First-principles data

Compound; Space group; Case; Theory; Remark; Defect formation enthalpy ΔHf [eV]
Li3BiO4; P2/c, no. 13; neutral Li vacancy defect (site 2 of 3), 32 atoms per supercell, pure elements as reference; DFT-r2SCAN; -; 5.3
ZrNb4CrC6; P2/m, no. 10; neutral Nb vacancy defect (site 2 of 2), 24 atoms per supercell, pure elements as reference; r2SCAN+rVV10; "not the ground state; doubtful: it includes the strain energy of another functional's geometry"; 6.3
ordered In0.5Al0.5P; Pmm2, no. 25; neutral Al vacancy defect (site 3 of 3), 24 atoms per supercell, pure elements as reference; MACE-MPA-0 (machine-learned potential); -; 4.2
Y2GeCl2; R-3m, no. 166; neutral Cl vacancy defect, 35 atoms per supercell, pure elements as reference; PET-OMat-S+D3(BJ) (machine-learned potential); -; 4.5
Ti2TaNbC4; Pmmm; neutral Ta-on-Ti antisite, 32-atom cell, from the pure elements; r2SCAN+SOC; doubtful: it includes the strain energy of another functional's geometry; 0.7
Ba3Mg4Zn4; I-42m, no. 121; neutral antisite Mg on the Zn sublattice, 33 atoms per supercell, pure elements as reference; MS0; doubtful: it includes the strain energy of another functional's geometry; 0.3
Hf3Se4Te2; P3m1, no. 156; neutral Se vacancy defect (site 1 of 4), 36 atoms per supercell, pure elements as reference; HSE06+D3(BJ); doubtful: it includes the strain energy of another functional's geometry; 4.8
TiZrCN; R3m, no. 160; neutral Ti vacancy defect, 28 atoms per supercell, pure elements as reference; DFT-r2SCAN; -; 5.8
ordered Hg0.375Zn0.625Te; Cm, no. 8; neutral Hg vacancy defect (site 2 of 2), 32 atoms per supercell, pure elements as reference; r2SCAN+SOC; doubtful: it includes the strain energy of another functional's geometry; 1.5
CaC6; P6_3/mmc, no. 194; neutral Ca vacancy defect, in the calcium-rich limit, using a cell of 42 atoms; DFT-r2SCAN; doubtful; 0.8
Y4Au3Zn; Pmm2; neutral Zn vacancy, 32-atom cell, from the pure elements; PET-OMat-S (machine-learned potential); -; 1.2
TiAlN; I-4m2, no. 119; neutral Al vacancy defect, 30 atoms per supercell, pure elements as reference; DFT-HSE06; doubtful: it includes the strain energy of another functional's geometry; 0.8
SrW2O6; C2/m; neutral O vacancy (site 1 of 2), 27-atom cell, from the pure elements; DFT-r2SCAN; -; 5.6
BaPtAs2O8; C2/m, no. 12; neutral O vacancy defect (site 2 of 3), 36 atoms per supercell, pure elements as reference; DFT-PBEsol; -; 1.9
RbScIn2Cl6; R3, no. 146; neutral In vacancy defect (site 2 of 2), 30 atoms per supercell, pure elements as reference; DFT-HSE06; doubtful: it includes the strain energy of another functional's geometry; 0.6
In2Ga3As3Sb2; Cm, no. 8; neutral As vacancy defect (next to 3 Ga and 1 In), 30 atoms per supercell, pure elements as reference; DFT-PBEsol; doubtful; 2.4